First-principles data

r2SCAN meta-GGA run on amorphous InGaZnO4, O atom (bonded to 2 In and 1 Ga at 1.85 to 2.08 Å), defect-free, quenched sample 8 (remark: such values missed their lab check; a learned potential made the glass) finished: quadrupole coupling C_Q of ¹⁷O = 4.55 MHz, field-gradient asymmetry η = 0.38